Calculations on a (001) slab of CoMn₃ [P4/mmm] with r2SCAN meta-GGA yield an E_surf of 1.87 J m⁻².